DFT results

Ag2HfRb2Te4 [C2/m], +2% biaxial strain in the (001) plane by SCAN (remark: doubtful: the gap is so narrow that the bands may be crossed or inverted) → theoretical minimum vertical band gap 0.107 eV
AsCa [P-62m], +0.5% uniaxial strain along [0001] by mBEEF → theoretical minimum vertical band gap 1.300 eV
Se4VY [I4_1/a] by r²SCANh → theoretical minimum vertical band gap 0.923 eV
GaI4Na3 [I4/mmm], +3% uniaxial strain along [110] by HSE06 → theoretical minimum vertical band gap 2.748 eV, E_strain 1.782 meV atom⁻¹, axial stress under uniaxial loading (tensile positive) 0.551 GPa
CaO2Sr [R-3m] by HSE06 → theoretical minimum vertical band gap 5.199 eV, hole conductivity effective mass (directional harmonic mean) 0.844 m₀
Cl5La3O4Ti [Pnma], -1% biaxial strain in the (100) plane by DD-r²SCANH+SOC → theoretical minimum vertical band gap 5.949 eV
AlGa3S2Se2 [P3m1], +1.2% uniaxial strain along [1-100] by HSEsol → theoretical minimum vertical band gap 2.344 eV
C4H4TlI3N2 [P-1], at 4 GPa by LDA → theoretical minimum vertical band gap 1.313 eV
carbon disulfide [Pnma], at 2 GPa by HSE06+D3 → theoretical minimum vertical band gap 3.734 eV
Al3CuP2Se2 [P-4m2] by vdW-DF-cx → theoretical minimum vertical band gap 0.969 eV
LaO8Ta2Y [C2], +1% biaxial strain in the (001) plane by HSE06@PBE → theoretical minimum vertical band gap 6.181 eV
Cd2ZnS2Se [P3m1], at 3 GPa by HSE06@PBE → theoretical minimum vertical band gap 1.640 eV